amorphous SiO2 with 4.1 OH per 100 Å² of surface, ZrCl4 adsorbed, simulation cell cross-section 1.45 nm² by transition-state theory on rev-vdW-DF2//r2SCAN+rVV10 (remark: not checked against measurements; one patch of a glass that a learned potential made; the slab has a lower form) → activation energy of non-dissociative desorption at 250 °C (Arrhenius) 0.93 eV, log10(k_des/s⁻¹) for molecular desorption at 150 °C 6.3, log10(k_des/s⁻¹) for molecular desorption at 250 °C 8.4, log10(k_des/s⁻¹) for molecular desorption at 350 °C 9.9, log10(k_des/s⁻¹) for molecular desorption at 450 °C 10.9